Simulation summary

Within evGW0@r2SCAN, the strontium calcium bismuth sulfide Sr$_{2}$Ca$_{2}$Bi$_{2}$S (space group I4/mmm) is found to have a calculated band gap E$_{g}$ of 1.46 eV.
Zn$_{3}$Mg$_{3}$S$_{2}$Te$_{3}$Se (space group Cm) (+2% uniaxial strain parallel to [010]) was studied in hybrid DFT (HSE06), where its calculated band gap E$_{g}$ equals 2.53 eV.